{"compound": "WC-type niobium nitride", "system": "Nb-site As (AsNb), 1/18 substitution", "method": "r2SCAN+SOC", "density of electronic states g(E) within roughly 0.4 eV on either side of the Fermi level [states/eV per atom]": 0.119}
{"compound": "Pd6Ge2As", "space_group": "P31m, no. 157", "system": "Ge-site Si (SiGe), 1/12 substitution", "method": "HSE", "density of electronic states g(E) within roughly 0.4 eV on either side of the Fermi level [states/eV per atom]": 0.189}